Calculations on LaAl3C3 (Pnma) with r2SCAN yield an E_form of -0.27 eV/atom. Calculations on Sr2Dy2Cu4Mg2S9 (C2/m) with r2SCAN yield a shear modulus μ of 31 GPa and a tensile modulus of 80 GPa. With band alignment (HSE06, as a correction to r²SCAN), we obtain for the SmHfTaO6(201) surface (P2_12_12_1) (against: GaAs) (remark: about 0.9 eV less on a face of like energy; 4f levels left out) a barrier height for electron injection from GaAs (HSE06) of 2.45 eV. Calculations on the Sc15Hf6Hg4Cd2B36(001) surface (C2/m) (slab: large) with BEEF-vdW, on RPBE's structures yield a ΔE_ads of O* (DFT, BEEF-vdW) of 1.29 eV. With r2SCAN, we obtain for perovskite CaRhO3 (Pnma) a bulk modulus B0 of 185 GPa. Calculations on PtTi11O24 (Pmm2) with r²SCAN+U yield an E_form of -3.06 eV/atom. Calculations on the Hf6ReZn5(010) surface (Cmmm) with PBEsol yield a WF of 4.37 eV. Calculations on the (100) surface of Si4ON4H2 (Cmc21) with r²SCAN+D4 yield a surface energy of 0.11 J m-2. With G₀W₀@r²SCAN, we obtain for LiAlTe2 (I-42d) (start: r²SCAN) a lowest direct r2SCAN+G0W0 bandgap of 3.62 eV and a smallest vertical gap minus band gap by single-shot GW on r2SCAN orbitals of 0.00 eV. With r2SCAN, we obtain for Na6VO4(O2)2 (P2_1/m) a bulk modulus B0 of 43 GPa. Calculations on InSn3 (P-4m2) with r²SCAN+rVV10 yield an E_form of 0.10 eV/atom. Calculations on CdSe2 (Pnnm) with r²SCAN+rVV10 yield a shear modulus μ of 17 GPa and a tensile modulus of 47 GPa.